First-principles data

DFT-HSE06 predicts that Cd2Hg4Zn6Te5Se7 (C2) (remark: doubtful: it includes the strain energy of another functional's geometry) has an energy relative to the composition-weighted average of CdHg2Zn3Se6 and CdHg2Zn3Te6 in their Pmm2 forms of 7.324 meV atom⁻¹.
optPBE-vdW predicts that Fe_Cr in CrPd3Au2 (P2/m) (1 in 4) has a density of states within about 0.4 eV of the Fermi energy of 0.875 states/eV per atom, a spin polarization near E_F of -26.88 %, a M_tot per cell of 0.408 Bohr magnetons and a largest atomic spin magnetic moment of 3.242 Bohr magnetons.
OFR2 predicts that v_Mo[0] (next to 4 Se and 2 Te) in TaMoSe3Te (Pmm2) (24-atom cell, from the pure elements) (remark: doubtful: it includes the strain energy of another functional's geometry) has a formation energy of 2.67 eV.
DFT-HSE06 gives Sc2MoO6 (P42/mnm) an a of 4.742 Å, a lattice parameter c of 9.280 Å, a crystal density of 4.487 g/cm³, an average nearest-neighbor distance of 1.945 Å and a closest atom–atom distance of 1.896 Å.
DFT (LDA) predicts that VRuCoNi (Pmmm) (remark: doubtful: it includes the strain energy of another functional's geometry) has a ΔE_f of -0.16 eV per atom.
DFT-r2SCAN predicts that N_O (site 2 of 2) in a sheet of MoO2Cl2 (1 in 8) has a substitutional energy of 4.63 eV.
DFT-r2SCAN predicts that Mg3Y3PtPd2 (P31m) has a density of states within about 0.4 eV of the Fermi energy of 0.682 states/eV per atom.
DFT-r2SCAN predicts that the (010) Be2CdSe3 surface (Fdd2) (5.8 Å film) has a computed band-gap energy of 2.72 eV.